First-principles data

## hydroxylated monoclinic ZrO2(-111), with 4.5 bridging OH per nm², surface Zr atom (bonded to 6 O, and to N of the adsorbate; 1.5 Å below the adsorbate-free surface's top heavy atom; one of 2 alike) beside the adsorbed product of the step O-H* + Zr(NEtMe)4 → O-Zr(NEtMe)3* + HNEtMe, coverage 0.75 per nm²
PBEsol ΔSCF on r2SCAN+rVV10 geometries results
remark: its lab check passed, but had no case like this; the product may have lower forms; less sure for a transition metal in a compound
core-level Zr 3d5/2 binding-energy shift (relative to the substrate's own line): -0.04 eV

## ferroelectric orthorhombic hafnium oxide, substitutional strontium impurity at the hafnium site
HSE06 hybrid DFT results
remark: the host's gap may be too narrow
transition level above valence band (+2/-1): 0.85 eV
transition level below conduction band (+2/-1): 5.22 eV
transition level above valence band (-1/-2): 1.06 eV
transition level below conduction band (-1/-2): 5.02 eV

## As in place of one Si atom 2.1 Å below the Ru/Si-terminated CsCl-type RuSi(110) surface
RPBE on rescaled rev-vdW-DF2 geometries results
remark: the same calculation in rev-vdW-DF2 missed its lab check on pure metals
substitution energy (As taken from gaseous AsH3 minus 3/2 H2, Si returned to solid Si): 1.14 eV
segregation energy (from the like site 4.2 Å deep, negative if this site is favored): 0.03 eV

## WSi2, step along [1-10] on the (110) surface, C11b structure, unreconstructed, one layer high, from the vicinal (2 2 -1) surface with terraces 15.6 Å wide, second lowest-energy edge termination in PBEsol at midway chemical potentials, whose least coordinated atom is Si with 5 neighbours, stoichiometric
LDA on rescaled PBEsol geometries results
remark: the same calculation in r2SCAN+rVV10 missed its lab check; the unreconstructed terrace may be unstable against steps
step formation energy per period: 660 meV
step formation energy per length: 146.2 meV/Å

## clean, distorted cubic TaN(100) surface, surface Ta atom (bonded to 5 N, and to O of the adsorbate; 0.5 Å below the adsorbate-free surface's top heavy atom) beside reacted acetic acid (split into C2H3O (on Ta) and OH (on Ta)), θ = 0.65 nm⁻²
r2SCAN ΔSCF on r2SCAN+rVV10 geometries results
remark: its lab check passed, but had no case like this; the thin slab distorts; the surface is metastable, as it has a lower form; the slab is probably too thin, so it may be 0.4 eV off; its calibration, in a metal, may not carry over; other products may be lower
core-level Ta 4f7/2 binding energy (from the Fermi level, calibrated to one measured line): 24.44 eV

## gas-phase dissociative electron attachment e⁻ + Ti(OtBu)2 → Ti(OtBu) + OtBu⁻
PBE0-D3(BJ)//ωB97X-D3(BJ) results
remark: not checked against measurements; a ground state's spin is unsure
thermochemical threshold energy at 0 K: 3.42 eV

## bare Cu(111), reaction Hf(NMe2)4 → C8H23HfN4* + H* (by C-H scission; Hf(NMe2)4 = tetrakis(dimethylamido)hafnium) at a full inhibitor layer of trichloro(propyl)silane (bound by Si(nPr)Cl3 → SiC3H7Cl2* + Cl*; 2.0 per nm²), less one molecule per cell,, 1.48 nm² cell
r2SCAN+rVV10 results
remark: the inhibitors move aside, over an unknown barrier
reacting C-H distance at the transition state: 1.71 Å
reacting H-Cu distance at the transition state: 1.72 Å
reacting C-Cu distance at the transition state: 2.72 Å

## titanium disilicide (TiSi₂) [Fddd, no. 70], vacancy-assisted indium migration, on the Si sublattice, in a pair with one Si vacancy, cell setting with a < b < c
r2SCAN meta-GGA results
Bader charge of In (at the transition state): -0.38 e
magnetic moment of In (at the transition state): 0.0 μB
relaxation volume (at the transition state): 13.2 Å³
shortest In-Si distance (at the transition state): 2.55 Å
shortest In-Ti distance (at the transition state): 2.57 Å

## α-cristobalite SiO2(101) with 4.9 single silanols per nm², reaction O-AlMe2* + N2O → O-AlMe(OMe)* + N2 (oxidant's insertion; following O-H* + AlMe3 → O-AlMe2* + CH4; the grafted Al is bonded to one O and one OH of the surface), 1.63 nm² cell
transition-state theory on HSE06-D3(BJ)//r2SCAN+rVV10 results
remark: not checked against measurements
log10 of the rate of crossing the barrier in s⁻¹ (from the gas at 1 Torr, per free site, 100 °C): -19.5
log10 of the rate of crossing the barrier in s⁻¹ (from the gas at 1 Torr, per free site, 200 °C): -14.7
log10 of the rate of crossing the barrier in s⁻¹ (from the gas at 1 Torr, per free site, 300 °C): -11.5
log10 of the rate of crossing the barrier in s⁻¹ (from the gas at 1 Torr, per free site, 400 °C): -9.2
log10 of the rate constant of crossing the barrier in s⁻¹ (from the adsorbed state, 100 °C): -13.1
log10 of the rate constant of crossing the barrier in s⁻¹ (from the adsorbed state, 200 °C): -7.6

## the gas-phase ion-pair formation e⁻ + Mo(O)Me → MoMe⁺ + O⁻ + e⁻
B2GP-PLYP-D3(BJ)//ωB97X-D3(BJ) results
remark: not checked against measurements
thermochemical threshold energy at 0 K: 12.11 eV

## isolated system of one neutral potassium atom and one neutral tungsten atom, state: lowest found, ratio: interaction energy / unscreened nuclear repulsion energy
scalar-relativistic r2SCAN results
remark: not checked against measurements; lacks spin-orbit coupling, which matters here
screening function (1.6 Å apart): 0.00101
screening function (1.8 Å apart): 0.000522
screening function (2 Å apart): 0.000266
screening function (2.2 Å apart): 0.000119
screening function (2.4 Å apart): 2.15e-05
screening function (2.6 Å apart): -4.72e-05

## TS1 (Ti(OH)₂F-OTi(OH)₃ + H₃PO₄, Ti–O cleavage, TiO₂ cluster model, aq.), 3 further explicit waters, etchant at 1 mol/L, a path on which the metal first binds the new group; at this point: Ti-O forms
B3LYP-D4/C-PCM results
Ti-O distance (bond to the leaving group): 1.794 Å
magnitude of the imaginary frequency: 82 cm-1
Ti-O distance (forming bond): 2.863 Å
angle between the forming bond and the bond to the leaving group: 78 degrees

## polar o-ZrO₂ with 3.12% of the cations replaced by Sr and 1.56% of the O sites left vacant as compensation, film orientation (111), biaxial strain +1%, one Zr₃₁SrO₆₃ SQS, switching path: uniform, via tetragonal
r2SCAN+rVV10 results
remark: this method missed its lab check; real films switch at far lower fields
intrinsic coercive field from the path's steepest slope (forward): 7.7 MV/cm
intrinsic coercive field from the path's steepest slope (backward): 4.1 MV/cm

## gas-phase reaction SeEt2 + NH3 → SeEt(NH2) + C2H6
ωB97M-V//PBE0-D3(BJ) results
remark: not checked against measurements
reaction enthalpy at 298 K: 38.0 kJ/mol
Gibbs energy of reaction at 298 K and 1 bar: 35 kJ/mol
Gibbs energy of reaction at 500 K and 1 bar: 32 kJ/mol
Gibbs energy of reaction at 700 K and 1 bar: 30 kJ/mol

## gas-phase reaction La(dmap)3 → La(dmap)2 + dmap, dmap: 1-dimethylamino-2-propoxo
PBE0-D3(BJ) results
La-O distance to the leaving ligand in the reactant: 2.251 Å
La-N distance to the leaving ligand in the reactant: 2.832 Å
total Wiberg-Mayer bond order to the leaving ligand: 0.97
Bader charge on the leaving ligand in the reactant: -0.73 e
electronic dissociation energy to unrelaxed fragments: 539 kJ/mol

## the reaction CH3NH2* → CH3* + NH2* on Al/Ni-terminated NiAl(110)
harmonic transition-state theory on RPBE//rev-vdW-DF2 results
log10 of the forward rate constant in s⁻¹ (200 °C): -7.3
log10 of the forward rate constant in s⁻¹ (300 °C): -3.4
log10 of the forward rate constant in s⁻¹ (400 °C): -0.7
log10 of the backward rate constant in s⁻¹ (300 °C, per site at unit coverages): 1.3
log10 of the reaction probability per collision from the gas (300 °C): -16.1